| crystal | space group | system | theory | result |
|---|---|---|---|---|
| FeSn2(CN)6 | P-3 | electrons as charge carriers | r²SCAN+SOC | Seebeck coefficient (1e+18 cm⁻³ doping, 600 K) -774 μV K⁻¹; Seebeck coefficient (1e+19 cm⁻³ doping, 600 K) -576 μV K⁻¹; Seebeck coefficient (1e+20 cm⁻³ doping, 600 K) -378 μV K⁻¹; Seebeck coefficient (1e+21 cm⁻³ doping, 600 K) -186 μV K⁻¹ |
| intermetallic Li5Tl2 | R-3m | - | DFT-r2SCAN | maximum phonon energy 46 meV |
| Cs2CdCr4O14·2H2O | P-1 | - | DFT-HSE06 | ion-clamped dielectric constant 2.82; n 1.68; birefringence 0.085; sub-bandgap reflectance 0.064; electronic contribution to the polarizability 38.1 Å³ per formula unit |
| alpha-nickel molybdate | - | - | r²SCAN+U | pressure shift rate of the highest-frequency vibrational mode 5.0 cm-1/GPa; −d ln ω_max/d ln V 0.69; lowest mode Grüneisen parameter γ_i, excluding modes below 50 cm-1 -0.5; bulk modulus (K) 136 GPa |